Calculated properties

monoclinic Sc2PtSn (P21/m) was studied in GGA-PBEsol (remark: doubtful: the average over energy may be far from the value at the Fermi level itself, and can even change the other way), where its density of states within about 0.4 eV of the Fermi level equals 0.483 states/eV per atom.

Within r²SCAN, Ba4PtAg2 (P-1) is found to have a density of states within about 0.4 eV of the Fermi level of 0.601 states/eV per atom.

Within HSE, a neutral molybdenum vacancy in tetragonal MoSi (P4/nmm) (32-site supercell) is found to have a density of states within about 0.4 eV of the Fermi level of 0.313 states/eV per atom.

Within r2SCAN+D3(BJ)-ATM, a neutral copper vacancy in orthorhombic CaCuO2 (Cmcm) (32-site supercell) is found to have a density of states within about 0.4 eV of the Fermi level of 0.135 states/eV per atom.

In substituting for Sn in HfTaSn2S8 (C2/m) (1 in 4) was studied in r2SCAN+rVV10, where its density of states within about 0.4 eV of the Fermi level equals 0.314 states/eV per atom.

Within r2SCAN+SOC, a neutral platinum vacancy in cubic PtAu7 (Fm-3m) (32-site supercell) is found to have a density of states within about 0.4 eV of the Fermi level of 0.312 states/eV per atom.

A neutral Pd vacancy (11-fold site) in PtPd5As (P4/mmm) (28-atom cell) was studied in GGA-PBEsol, where its density of states within about 0.4 eV of the Fermi level equals 0.850 states/eV per atom.

Mn substituting for Cu (site 1 of 4) in PdAu2Cu4Sn5 (P3m1) (1 in 12) was studied in r²SCAN, where its density of states within about 0.4 eV of the Fermi level equals 0.400 states/eV per atom, its spin polarisation near the Fermi level equals -2.24 % and its largest spin moment on one atom equals 3.604 μB.

Within HISS, Zr substituting for La in LaNi4Si (Cmmm) (1 in 6) is found to have a density of states within about 0.4 eV of the Fermi level of 0.392 states/eV per atom.

Within GGA-PBEsol, orthorhombic ordered Hf1.5Zr1.5Co2Si3 (Amm2) is found to have a density of states within about 0.4 eV of the Fermi level of 0.749 states/eV per atom.

Within r²SCAN, a substitutional platinum impurity in cubic vanadium metal (V) (Im-3m) (dopant: Pt, 12.5%) is found to have a density of states within about 0.4 eV of the Fermi level of 1.094 states/eV per atom.

Within r2SCAN+D3(BJ), trigonal PtSeTe (P-3m1) is found to have a density of states within about 0.4 eV of the Fermi level of 0.325 states/eV per atom.

Within HSE, W substituting for Hf (14-fold site) in Hf3Ru4Al (R-3m) (1 in 12) is found to have a density of states within about 0.4 eV of the Fermi level of 0.220 states/eV per atom.

A neutral V vacancy (14-fold site) in V5B2P (I4/mcm) (32-atom cell) was studied in HSE, where its density of states within about 0.4 eV of the Fermi level equals 0.341 states/eV per atom.

Within GGA-PBEsol, a tantalum-for-calcium substitution in rhombohedral Ca2RhAl3 (R-3m) (substituted fraction x = 1/8) is found to have a density of states within about 0.4 eV of the Fermi level of 0.577 states/eV per atom.

Mn substituting for Mo in A15 Mo3Sn (Pm-3n) (1 in 24) was studied in GGA-PBEsol, where its density of states within about 0.4 eV of the Fermi level equals 0.617 states/eV per atom, its spin polarisation near the Fermi level equals 4.37 % and its largest spin moment on one atom equals 2.231 μB.

A neutral palladium vacancy (site 1 of 4) in triclinic Pd5Bi2 (P-1) (28-site supercell) was studied in GGA-PBEsol, where its density of states within about 0.4 eV of the Fermi level equals 0.510 states/eV per atom.

orthorhombic Pd3Ag (Cmmm) was studied in r2SCAN+D3(BJ), where its density of states within about 0.4 eV of the Fermi level equals 1.001 states/eV per atom.

A neutral strontium vacancy (site 4 of 4) in monoclinic Sr7In3O2 (P2/m) (24-site supercell) was studied in HSE, where its density of states within about 0.4 eV of the Fermi level equals 0.407 states/eV per atom.

Within MS-B86bl, ZrTiPt2Pd4 (P4/mmm) (remark: doubtful: the average over energy may be far from the value at the Fermi level itself, and can even change the other way) is found to have a density of states within about 0.4 eV of the Fermi level of 0.433 states/eV per atom.

Within r²SCAN, Mn substituting for Fe (next to 12 Fe and 2 Si) in Fe2Si (P4/mmm) (1 in 16) is found to have a density of states within about 0.4 eV of the Fermi level of 0.635 states/eV per atom, a spin polarisation near the Fermi level of -25.40 %, a net spin moment of the cell of 22.49 μB and a largest spin moment on one atom of 3.092 μB.

Within GGA-PBEsol, a neutral nickel vacancy in rhombohedral RhNiCu2 (R-3m) (36-site supercell) is found to have a density of states within about 0.4 eV of the Fermi level of 1.181 states/eV per atom, a spin polarisation near the Fermi level of -17.06 %, a net spin moment of the cell of 3.503 μB and a largest spin moment on one atom of 0.381 μB.

A neutral gold vacancy (next to 4 Ag and 8 Au) in tetragonal Au2Ag (I41/amd) (24-site supercell) was studied in GGA-PBEsol, where its density of states within about 0.4 eV of the Fermi level equals 0.313 states/eV per atom.

rhombohedral NbCoNi3Ag (R3m) was studied in HSE, where its density of states within about 0.4 eV of the Fermi level equals 0.438 states/eV per atom.

A lanthanum-for-calcium substitution in orthorhombic dicalcium cuprate (Ca2CuO3) (Immm) (substituted fraction x = 1/10) was studied in r²SCAN, where its density of states within about 0.4 eV of the Fermi level equals 0.173 states/eV per atom.

Within GGA-PBEsol, a neutral tin self-interstitial in orthorhombic In3Sn5 (Pmmm) (32-site supercell) is found to have a density of states within about 0.4 eV of the Fermi level of 0.508 states/eV per atom.

An yttrium-for-strontium substitution in trigonal Sr3Pt (P312) (substituted fraction x = 1/18) was studied in GGA-PBEsol, where its density of states within about 0.4 eV of the Fermi level equals 0.653 states/eV per atom.

Within r²SCAN, a tantalum-for-titanium substitution in L12 TiIr3 (Pm-3m) (substituted fraction x = 1/8) is found to have a density of states within about 0.4 eV of the Fermi level of 0.661 states/eV per atom.

A neutral copper-on-gold antisite in tetragonal Pt2AuCu9 (P4/mmm) (48-site supercell) was studied in vdW-DF-C09, where its density of states within about 0.4 eV of the Fermi level equals 0.327 states/eV per atom.

Within mBEEF, tetragonal Ba2RhAuN (P4/mmm) is found to have a density of states within about 0.4 eV of the Fermi level of 0.387 states/eV per atom.

Within SCAN+rVV10, neutral helium at an interstitial site in tetragonal Y2RhAl8 (P4/mmm) (33-site supercell) is found to have a density of states within about 0.4 eV of the Fermi level of 0.272 states/eV per atom.

Within GGA-PBEsol, a bismuth-for-silicon substitution (6-fold site) in hexagonal Pt2Si3 (P63/mmc) (dopant: Bi, 16.7%) is found to have a density of states within about 0.4 eV of the Fermi level of 0.379 states/eV per atom.